Computed values

AgAsS2 [Cc] | DFT (r2SCAN) | mean Bader charge on silver atoms 0.47 e | mean Bader charge on arsenic atoms 0.88 e | mean Bader charge on sulfur atoms -0.67 e
MgMnPd2 [P4/mmm] | DFT (r2SCAN) | mean Bader charge on magnesium atoms 1.59 e | mean Bader charge on manganese atoms 0.72 e | mean Bader charge on palladium atoms -1.16 e